Calculated properties

| Crystal | Space group | System | Functional | Formation energy of interstitial H⁺ at the valence-band top, from H2 gas, by DD-RSH-CAM [eV] |
|---|---|---|---|---|
| AgSbSe | Pnma | H interstitial defect | the study of a defect in DD-RSH-CAM (in r2SCAN+rVV10's lattice) | 1.38 |
| Te4O9 | R-3 | H interstitial defect | the study of a defect in DD-RSH-CAM (with r2SCAN+rVV10's lattice and size correction) | -2.59 |